DFT results

PET-OMat-S (machine-learned potential) gives cubic Zn3MgSe4 in Pm-3m (remark: doubtful: the cell and its end members may not have kept one structure) a ΔE_mix vs. Fm-3m MgSe and Fm-3m ZnSe of 6.558 meV atom⁻¹.